First-principles data

ωB97M-V//ωB97X-D3(BJ) gives gaseous Pt(CO)3(py) (name: tricarbonyl(pyridine)platinum) a change in the cation's energy on relaxing from the neutral's geometry of -1.18 eV. ωB97M-V//ωB97X-D3(BJ) predicts that gaseous Hf(OMe)4(thf) (name: tetramethoxo(tetrahydrofuran)hafnium) has a change in the cation's energy on relaxing from the neutral's geometry of -1.20 eV. ωB97M-V//ωB97X-D3(BJ) predicts that gaseous PtCl2(tmeda) (name: dichloro(tetramethylethylenediamine)platinum) has a change in the cation's energy on relaxing from the neutral's geometry of -0.16 eV. ωB97M-V//ωB97X-D3(BJ) gives gaseous Mg(iPr)2 (name: diisopropylmagnesium) a change in the cation's energy on relaxing from the neutral's geometry of -0.43 eV. ωB97M-V//ωB97X-D3(BJ) gives gaseous La(NH2)(OEt)2 (name: amidodiethoxolanthanum) a change in the cation's energy on relaxing from the neutral's geometry of -0.92 eV and a change in the anion's energy on relaxing from the neutral's geometry of -0.06 eV. ωB97M-V//ωB97X-D3(BJ) gives gaseous Ti(NCO)(NMe2)3 (name: tris(dimethylamido)(isocyanato)titanium) a change in the cation's energy on relaxing from the neutral's geometry of -0.82 eV. ωB97M-V//ωB97X-D3(BJ) gives gaseous Co(NH2)(cod) (name: amido(1,5-cyclooctadiene)cobalt) a change in the cation's energy on relaxing from the neutral's geometry of -0.74 eV.